First-principles data

r2SCAN+U run on RbMnO2 (P-1) finished: electron mass (along c) = 0.94 m_e, electron mass (at 21° from the normal to the bc plane) = 5.8 m_e, electron mass (at 17° from [110]) = 22 m_e
DFT-r2SCAN run on sodium aluminum titanium oxide (NaAlTi3O8) (#8) finished: electron mass (along b) = 1.9 m_e, electron mass (at 2° from a) = 4.1 m_e, electron mass (at 2° from the normal to the ab plane) = 20 m_e
r2SCAN+rVV10 run on RuOCl2 (#71) finished: electron mass (along b) = 0.16 m_e, electron mass (along a) = 11 m_e
r2SCAN+rVV10 run on Fr-Na-Bi compound Fr2NaBi (#194) finished: electron mass (in the ab plane) = 0.090 m_e, electron mass (along c) = 0.13 m_e
r2SCAN+rVV10 run on C14H15N3 (#9) finished: electron mass (along b) = 3.8 m_e, electron mass (at 16° from the normal to the bc plane) = 4.4 m_e, electron mass (at 16° from c) = 11 m_e
r2SCAN+U run on lithium manganese sulfate (#14) finished: electron mass (along b) = 1.1 m_e, electron mass (normal to the bc plane) = 1.4 m_e, electron mass (along c) = 1.4 m_e
r2SCAN+rVV10 run on rubidium thallium aluminum antimonide (Rb2TlAlSb2) (#72) finished: electron mass (along a) = 0.20 m_e, electron mass (along c) = 0.33 m_e, electron mass (along b) = 8.1 m_e
DFT-r2SCAN run on monoclinic strontium chromate finished: electron mass (at 2° from c) = 7.4 m_e, electron mass (along b) = 9.5 m_e, electron mass (at 2° from the normal to the bc plane) = 14 m_e
r2SCAN+rVV10 run on BaTeS3 (#62) finished: electron mass (along b) = 0.52 m_e, electron mass (along c) = 1.2 m_e, electron mass (along a) = 2.6 m_e
DFT-r2SCAN run on K3Sr2TaO6 (C2/m) finished: electron mass (at 13° from the normal to the ab plane) = 0.47 m_e, electron mass (at 13° from a) = 0.65 m_e, electron mass (along b) = 0.70 m_e
r2SCAN+rVV10 run on ordered LaOI0.25Cl0.75 (#99) finished: electron mass (in the ab plane) = 0.66 m_e, electron mass (along c) = 9.1 m_e
DFT-r2SCAN run on SrCu2O4 (I41/a) finished: electron mass (in the ab plane) = 4.8 m_e, electron mass (along c) = 6.6 m_e